Computed values

[r²SCAN] Ta2C (space group P-3m1), Cl migration by the interstitial mechanism, at rest Cl takes a site of C and pushes that atom out, at the highest saddle for diffusion within the (001) plane, Cl next to 4 Ta and 1 C: energy ħω of the lower of the two Cl modes transverse to the diffusion path (frozen lattice) = 69 meV, higher vibrational energy ħω of Cl perpendicular to the migration path (host atoms fixed) = 74 meV